| compound | case | method | remark | transition level (0/2-) above Ev [eV] |
|---|---|---|---|---|
| oxygen interstitial defect in a-In-Zn-O, In/Zn = 5/1 | at a site where it rests at charge 0 as a peroxide ion, with O bonded to Zn at 2.05 Å, In at 2.30 Å, In at 2.37 Å, and O bonded to In at 2.12 Å, In at 2.23 Å, In at 2.39 Å | DFT-HSE06 | a learned potential made the glass; not checked against measurements, and a related check on crystals missed; one site in one model | 1.38 |